Computed values

## C2 N1 Zr3 (space group I4/mmm, No. 139)
HSE06 results
bulk modulus B: 251 GPa

## Br1 Cl1 I1 Rh1 (space group C2, No. 5)
optB88-vdW results
volume: 28.3 Å^3/atom